First-principles data

## tetragonal VBAsO (P4/nmm)
r2SCAN results
formation energy: -0.57 eV atom⁻¹

## orthorhombic Zn8Au2Cu3 (Cmmm)
r2SCAN results
real dielectric function ε_1(633 nm): -23
absorptive part ε_2 of the complex permittivity for 633 nm light: 11

## monoclinic AlNi4Nb (C2/m)
r2SCAN results
interband ε_2 at 3 eV: 28
interband ε_2 at 5 eV: 8.3

## orthorhombic Ga4PtNiY2 (Amm2)
r2SCAN results
bulk modulus B_0: 108 GPa

## CaNiPdAs2 (I-4m2)
r2SCAN results
closest Ni–As contact distance: 2.45 Å
closest Pd–As contact distance: 2.45 Å
closest Ca–As contact distance: 3.22 Å

## CrSe2 (R3m)
r2SCAN+rVV10 results
effective hole mass parallel to the ab plane: 1.5 m0
hole mass parallel to the c-axis: 0.48 m0

## monoclinic Bi2LaCs3S6 (C2/m)
r2SCAN shifted to the HSE06 gap + spin-orbit coupling results
zero-frequency electronic refractive index: 2.58
ε_inf: 6.65
index of refraction at 589 nm: 2.92
long-wavelength refractive-index anisotropy: 0.185
optical birefringence at 589 nm: 0.302
direct absorption onset at α = 1 μm⁻¹: 2.50 eV

## tetragonal SnTa5B2 (I4/mcm)
r2SCAN results
electronic density of states N(E_F) with SO coupling: 0.35 per eV per atom